{"compound": "AlAg6In", "space_group": "No. 123", "method": "DFT (PBEsol)", "remark": "doubtful", "real refractive index (589 nm)": 1.129}
{"compound": "SnAu5", "space_group": "No. 12", "method": "mTASK", "remark": "doubtful", "real refractive index (589 nm)": 1.580}
{"compound": "In4Au4Ag7Ni", "space_group": "No. 215", "method": "r2SCAN meta-GGA", "remark": "doubtful", "real refractive index (589 nm)": 1.777, "real refractive index (193 nm)": 1.138}
{"compound": "Mg3Cd5Si4", "space_group": "P-43m", "method": "DFT (PBEsol)", "remark": "doubtful", "real refractive index (589 nm)": 5.225, "real refractive index (193 nm)": 0.403}
{"compound": "NbVMo2Pt8", "space_group": "Fmmm", "method": "r2SCAN meta-GGA", "remark": "doubtful: two programs disagree under PBEsol", "real refractive index (589 nm)": 4.851, "k at 589 nm": 3.716}
{"compound": "cassiterite (tin dioxide)", "system": "Ge at the O position (Ge_{O}), doped with 25% germanium", "method": "DFT-LDA", "remark": "doubtful", "real refractive index (589 nm)": 2.731}
{"compound": "Ca6SbP5", "space_group": "No. 157", "method": "HSE06 hybrid DFT", "remark": "doubtful", "real refractive index (589 nm)": 3.409, "k at 589 nm": 0.094}
{"compound": "Se2O", "space_group": "No. 5", "method": "HSE06 hybrid DFT", "remark": "doubtful", "real refractive index (589 nm)": 3.697}